Calculated properties

Formula  Case  Theory  IP [eV]
GaSe (gallium selenide)  two-dimensional (2D) nanosheet  r2SCAN+D3(BJ)  6.06